SiOCH modeled as methylated amorphous SiO<sub>2</sub> with 2.8 Si-CH<sub>3</sub> and 1.4 OH groups per nm², following O-H* + MoF<sub>6</sub> → O-MoF<sub>5</sub>* + HF, reaction MoF5* + H2 → MoHF4* + HF, 1.45 nm² slab cell, gas phase at 10 Pa by transition-state theory on optB88-vdW//r²SCAN+rVV10 (remark: not checked against measurements; one patch of a glass that a learned potential made; the slab may have a lower form) -> log10 of the net rate per site in s⁻¹, ignoring competing reactions (150 °C) -17.1, log10 of the net rate per site in s⁻¹, ignoring competing reactions (250 °C) -13.4, log10 of the net rate per site in s⁻¹, ignoring competing reactions (350 °C) -10.9, log10 of the net rate per site in s⁻¹, ignoring competing reactions (450 °C) -9.1